With r²SCAN+rVV10, we obtain for the (100) facet of PdNiSi2 in Pmn2_1, orthorhombic (5.1 Å thick layer) a surface energy of 1.8 J/m².